ordered Hf0.5Zr0.5O2 (Pc), (C_O + W_Hf) complex, polar orthorhombic phase, Hf and Zr in alternate (001) planes, charge +1, spin 1/2, on the O site with 2 Hf and 1 Zr at a mean 2.11 Å, about C1 symmetry, nucleus: O with 2 Hf at 2.03 to 2.17 Å and 1 Zr at 2.15 Å, 2.7 Å from the atom with the most spin by r2SCAN on HSE06 geometries (remark: this charge is never the stable one) -> ¹⁷O quadrupole coupling constant 1.65 MHz, spin-up minus spin-down electron count in the atom's Voronoi cell 0.025 electrons
baddeleyite-type hafnium oxide, (Ca_Hf + V_O) complex, charge -1, spin 1/2, on the O site with 3 Hf at a mean 2.08 Å, about C1 symmetry, nucleus: O with 3 Hf at 2.09 to 2.22 Å and 1 Ca at 2.33 Å, 4.52 Å from the atom with the most spin by r2SCAN on HSE06 geometries -> ¹⁷O quadrupole coupling constant 2.03 MHz, spin-up minus spin-down electron count in the atom's Voronoi cell 0.037 electrons
MgO (Fm-3m), Na on Mg's site next to Ti on Mg's site, charge -1, spin 1, about C2v symmetry, nucleus: O with 5 Mg at 2.07 to 2.13 Å and 1 Ti at 2.17 Å, 2.17 Å from the atom with the most spin, mean of 2 alike by r2SCAN on HSE06 geometries (remark: the sign means little, as η is near 1) -> ¹⁷O quadrupole coupling constant -0.40 MHz
α-Al2O3 (R-3c), C on O's site next to Zn on Al's site, charge -1, spin 1, about C1 symmetry, nucleus: O with 3 Al at 1.82 to 1.93 Å and 1 Zn at 1.96 Å, 2.88 Å from the atom with the most spin by r2SCAN on HSE06 geometries -> ¹⁷O quadrupole coupling constant 2.15 MHz, spin-up minus spin-down electron count in the atom's Voronoi cell 0.040 electrons
monoclinic gallium oxide, (Fe_Ga + Zn_Ga) complex, charge 0, spin 2, on the Ga site with 4 O at a mean 1.84 Å and the Ga site with 6 O at a mean 2.00 Å, about C1 symmetry, nucleus: O with 2 Ga at 1.85 to 1.86 Å and 1 Fe at 1.92 Å, 1.92 Å from the atom with the most spin by r2SCAN on HSE06 geometries -> ¹⁷O quadrupole coupling constant 6.18 MHz, spin-up minus spin-down electron count in the atom's Voronoi cell 0.093 electrons
rutile titanium dioxide (P4_2/mnm), Pd_Ti center, charge +2, spin 1, about Cs symmetry, nucleus: O with 1 Pd at 1.94 Å and 2 Ti at 2.14 to 2.18 Å, with the most spin, mean of 2 alike by r2SCAN on HSE06 geometries (remark: a lower, rearranged state exists) -> ¹⁷O quadrupole coupling constant -6.82 MHz, spin-up minus spin-down electron count in the atom's Voronoi cell 0.655 electrons
monoclinic zirconia (P2_1/c), W_Zr center, charge +1, spin 1/2, about C1 symmetry, nucleus: O with 1 W at 2.04 Å and 3 Zr at 2.19 to 2.33 Å, 2.04 Å from the atom with the most spin by r2SCAN on HSE06 geometries -> ¹⁷O quadrupole coupling constant -2.29 MHz, spin-up minus spin-down electron count in the atom's Voronoi cell 0.023 electrons